Task: estimate the PBE result for a tin-for-gallium substitution (Sn_Ga) in InGaAl₂O₆ [R3, rhombohedral] (1/4 substitution) (remark: doubtful).
Answer: net spin magnetisation per cell 0.477 μ_B and largest local spin magnetic moment μ_spin 0.139 μ_B

Q: What does LDA give for an indium-for-germanium substitution (In_Ge) in half-Heusler TiPtGe [F4̄3m, cubic] (1/8 substitution) (remark: doubtful)?
A: The net spin magnetisation per cell is 0.001 μ_B and the largest local spin magnetic moment μ_spin is 0.000 μ_B.

Task: estimate the PBEsol result for a neutral F vacancy in matlockite (PbFCl) [P4/nmm] (24-atom cell) (remark: doubtful).
Answer: net spin magnetisation per cell 1 μ_B and largest local spin magnetic moment μ_spin 0.227 μ_B

Q: What does PBE give for a neutral vacancy on the yttrium sublattice (V_Y) in YGa₂N₃ [P3m1, trigonal] (24-site supercell)?
A: The net spin magnetisation per cell is 1 μ_B and the largest local spin magnetic moment μ_spin is 0.182 μ_B.

Task: estimate the r2SCAN result for a neutral vacancy on the zinc sublattice (V_Zn) in MgZnO₂ [Cmmm, orthorhombic] (32-site supercell).
Answer: net spin magnetisation per cell 2 μ_B and largest local spin magnetic moment μ_spin 0.358 μ_B

Task: estimate the vdW-DF result for a neutral vacancy on the nitrogen sublattice (V_N) (site 1 of 2) in Li₁₆Nb₂N₈O [R3̄, rhombohedral] (27-site supercell).
Answer: net spin magnetisation per cell 1 μ_B and largest local spin magnetic moment μ_spin 0.446 μ_B

Q: What does PBE give for Ba substituting for Rb (site 1 of 2) in Rb2Sn2O3 [R-3m] (1 in 8) (remark: doubtful)?
A: The net spin magnetisation per cell is 0.247 μ_B and the largest local spin magnetic moment μ_spin is 0.007 μ_B.

Q: What does PBE give for a neutral bismuth antisite on the scandium site (Bi_Sc) (site 1 of 2) in Sc₂BiFeO₆ [R3, rhombohedral] (40-site supercell)?
A: The net spin magnetisation per cell is 20 μ_B and the largest local spin magnetic moment μ_spin is 3.941 μ_B.

Q: What does PBEsol give for O substituting for P in BaCd2P2 [P-3m1] (1 in 12) (remark: doubtful: the moment doesn't fit the electron count, so bands are partly filled on this k-mesh)?
A: The net spin magnetisation per cell is 0.778 μ_B and the largest local spin magnetic moment μ_spin is 0.116 μ_B.

Q: What does PBE+D3(BJ) give for a neutral vacancy on the nitrogen sublattice (V_N) in Ge₃N₄ [I4̄3d, cubic] (28-site supercell)?
A: The net spin magnetisation per cell is 0.930 μ_B and the largest local spin magnetic moment μ_spin is 0.198 μ_B.

Task: estimate the PW91 result for a gallium-for-carbon substitution (Ga_C) in CsCNS [Pnma, orthorhombic] (1/8 substitution).
Answer: net spin magnetisation per cell 1 μ_B and largest local spin magnetic moment μ_spin 0.773 μ_B

Q: What does PBEsol give for a neutral Cd vacancy in ScCdInO4 [R3m] (49-atom cell)?
A: The net spin magnetisation per cell is 2 μ_B and the largest local spin magnetic moment μ_spin is 0.277 μ_B.

Task: estimate the LDA result for a manganese-for-silver substitution (Mn_Ag) (site 2 of 3) in NaAgCl₂ [P3m1, trigonal] (1/9 substitution) (remark: doubtful: the moment doesn't fit the electron count, so bands are partly filled on this k-mesh).
Answer: net spin magnetisation per cell 4.444 μ_B and largest local spin magnetic moment μ_spin 4.301 μ_B

Task: estimate the RPBE result for a neutral vacancy on the niobium sublattice (V_Nb) in KNbO₃ [Pm, monoclinic] (30-site supercell).
Answer: net spin magnetisation per cell 0.999 μ_B and largest local spin magnetic moment μ_spin 0.781 μ_B

Task: estimate the r2SCAN result for an antimony-for-tellurium substitution (Sb_Te) (site 4 of 5) in Zn₆SeTe₅ [P3m1, trigonal] (6.67% Sb doping) (remark: doubtful).
Answer: net spin magnetisation per cell 0.486 μ_B and largest local spin magnetic moment μ_spin 0.080 μ_B

Q: What does PBE give for a neutral vacancy on the barium sublattice (V_Ba) in cubic double perovskite Ba₂MgWO₆ (30-site supercell)?
A: The net spin magnetisation per cell is 2 μ_B and the largest local spin magnetic moment μ_spin is 0.199 μ_B.